Simulation summary

- MnPd$_8$ (I4/mmm, tetragonal), -1.5% equibiaxial strain in (110): PBEsol+DMFT computed band gap 0.00 eV